Simulation summary

With HSE06, we obtain for a silicon substitutional on fluorine in trigonal yttrium oxide fluoride (remark: this charge state isn't settled) a r<sub>min</sub>(Si–O), charge state q = -1 of 1.91 angstrom, a Si dopant offset from the lattice site at q = -1 of 1.74 angstrom, a r<sub>min</sub>(Si–Y), charge state q = -2 of 2.52 angstrom, a Si dopant offset from the lattice site at q = -2 of 0.28 angstrom, a r<sub>min</sub>(Si–Y), charge state q = -3 of 2.52 angstrom and a Si dopant offset from the lattice site at q = -3 of 1.55 angstrom.
With transition-state theory on ωB97M-V//r2SCAN+rVV10, we obtain for the reaction Mo(CO)6 → Mo(CO)5* + CO at a full inhibitor layer of isopropanol (bound by iPrOH + OH* → C3H7O* + H2O; 3.6 per nm²) on amorphous Al<sub>2</sub>O<sub>3</sub> surface with an OH density of 7.2 nm⁻² (1.11 nm² cell, gas at 10 Pa) (remark: not checked against measurements; a surface atom is drawn up, over an unknown barrier; from a constrained structure, not a true saddle; one patch of a glass that a learned potential made; the final products' energy is unknown; the slab has a lower form; with estimated vibrations) a log10 of the site-normalized net reaction rate in s⁻¹ at 150 °C, with competing channels neglected of -49.6, a log10 of the site-normalized net reaction rate in s⁻¹ at 250 °C, with competing channels neglected of -40.2 and a log10 of the site-normalized net reaction rate in s⁻¹ at 350 °C, with competing channels neglected of -33.7.
With HSE06 on r2SCAN geometries, we obtain for an O atom (bonded to 2 In and 1 Ga at 1.84 to 2.30 Å) in amorphous In-Ga-Zn oxide (In:Ga:Zn = 2:2:1) (defect-free, quenched sample 1) (remark: such values missed their lab check; a learned potential made the glass) a ¹⁷O quadrupolar coupling constant C_Q of 5.38 MHz.
With HSE06 on r2SCAN geometries, we obtain for an In atom (bonded to 6 O; 3.91 Å from the defect) at an O vacancy holding one H (charge -1; as H on metal; the missing O was bonded to 2 In and 1 Ga; nearest metals Ga at 1.7 Å, In at 1.8 Å, In at 2.2 Å, Ga at 3.3 Å and Zn at 3.5 Å) in melt-quenched amorphous InGaZnO<sub>4</sub> (quench rate 3 K/ps) (remark: such values missed their lab check, which had only other elements; a learned potential made the glass; it may ionize in a larger cell; metals trap two of the electrons, and in HSE06 such forms are almost never as stable as charge +1) a C_Q(¹¹⁵In) of 106 MHz.
With harmonic transition-state theory on r2SCAN+rVV10//rev-vdW-DF2, we obtain for the reaction CH3* + O* → CH2* + OH* on Mo(111) (remark: the same calculation in rev-vdW-DF2 missed its lab check on barriers) a log10 of the forward rate constant in s⁻¹ at 200 °C, per site at unit coverages of 1.9, a log10 of the forward rate constant in s⁻¹ at 300 °C, per site at unit coverages of 3.8, a log10 of the forward rate constant in s⁻¹ at 400 °C, per site at unit coverages of 5.1 and a log10 of the site-normalized backward rate constant in s⁻¹ at unit coverages, 300 °C of 8.3.
Calculations on BH2OC(CF3)(CHC(CF3)(O)) adsorbed on Rh(111) with detailed balance with unit sticking on r2SCAN+rVV10//rev-vdW-DF2 (remark: the same calculation in rev-vdW-DF2 missed its lab check on binding energies; a bond is so stretched that an adsorbate may be little more than its pieces; some starts fell apart, so it may be short-lived; the slab's lower magnetic state isn't used) yield a common logarithm of the desorption rate coefficient k<sub>des</sub> in s⁻¹ at 200 °C of -16.0, a common logarithm of the desorption rate coefficient k<sub>des</sub> in s⁻¹ at 300 °C of -9.9 and a common logarithm of the desorption rate coefficient k<sub>des</sub> in s⁻¹ at 400 °C of -5.8.
With transition-state theory on r2SCAN+rVV10, we obtain for the reaction O-H* + HfCl4 → O-HfCl3* + HCl at a full inhibitor layer of aniline (bound by aniline + OH* → C6H6N* + H2O; 4.2 per nm²), less one molecule per cell, on amorphous HfO2 with 6.7 OH per nm² (1.19 nm² cell, gas at 10 Pa) (remark: not checked against measurements; from a constrained structure, not a true saddle; one patch of a glass that a learned potential made; the top may be a constrained point on the way into the layer; with estimated vibrations) an Arrhenius activation energy of the reaction from the adsorbed state at 250 °C of 0.39 eV, a log10 of the pre-exponential factor for the reaction from the adsorbed state in s⁻¹ at 250 °C of 13.5, a log10(k/s⁻¹) from the adsorbed state at 250 °C of 9.7 and a log10 of the reaction probability per impingement at T = 250 °C of -2.2.
With r2SCAN+rVV10, we obtain for the reaction Hf(NMe2)4 → C8H23HfN4* + H* (by C-H scission; Hf(NMe2)4 = tetrakis(dimethylamido)hafnium) at a full inhibitor layer of methanethiol (bound by MeSH → CH3S* + ½ H2; 8.1 per nm²), less one molecule per cell, on clean W(110) (1.48 nm² cell) (remark: not checked against measurements; an unconfirmed saddle; the reference layer relaxed to a lower form) a transition-state energy referenced to the reactants at infinite separation of 1.83 eV, an energy barrier with respect to the adsorbed state of 2.65 eV and a ΔE<sub>TS</sub> = E<sub>TS</sub>(with inhibitor) − E<sub>TS</sub>(without inhibitor), best site on each surface of 5.45 eV.